crystal & system & functional & remark & result \\
\hline
gaseous MoO(Me-amd)2 & name: bis(N,N'-dimethylacetamidinato)oxomolybdenum & binary-encounter-Bethe (BEB) theory on G0W0 levels//ωB97X-D3(BJ) & not checked against measurements & maximum total EI cross section 40.2 Å²; electron energy at the ionization cross section maximum 74 eV \\
gaseous YCp2Br & name: bromobis(cyclopentadienyl)yttrium & binary-encounter-Bethe (BEB) theory on Hartree-Fock orbitals with an ωB97M-V threshold & not checked against measurements & maximum total EI cross section 29.1 Å²; electron energy at the ionization cross section maximum 70 eV \\
gaseous TaF4(NiPr2) & name: (diisopropylamido)tetrafluorotantalum & binary-encounter-Bethe (BEB) theory on Hartree-Fock orbitals with an ωB97M-V threshold & not checked against measurements & maximum total EI cross section 22.9 Å²; electron energy at the ionization cross section maximum 92 eV \\
gaseous CF3Br & name: bromotrifluoromethane & binary-encounter-Bethe (BEB) theory on G0W0 levels//ωB97X-D3(BJ) & this method missed its lab check & maximum total EI cross section 8.52 Å² \\